RPBE//rev-vdW-DF2 gives the reaction Al(CH3)2Cl* → Al(CH3)Cl* + CH3* on Al/Ni-terminated NiAl(110) precovered with 7.5 CH3 per nm² (0.94 nm² cell) (remark: an adsorbed state may be short-lived; the layer has a lower arrangement that the search missed; the barrier may be far too high, as the path may not begin at the reactant's lowest pose; the saddle has no imaginary mode on a rigid slab; the layer rearranges into a higher form than its reference, and a lower one may exist; the reactant is unbound in this method, so this means little) a barrier height from the adsorbed reactant to the transition state of 2.21 eV.
r2SCAN+rVV10//rev-vdW-DF2 predicts that the reaction SiH3Br* → SiH3* + Br* on Si/Ti-terminated C54-TiSi2(131) (axes a < b < c) (remark: the same calculation in rev-vdW-DF2 missed its lab check; the saddle has no imaginary mode on a rigid slab; it probably has a faster way to split; the saddle is mainly another motion than the bond's breaking) has a barrier height from the adsorbed reactant to the transition state of 0.58 eV and an energy of the activated complex relative to the reactant in the gas phase of -1.13 eV.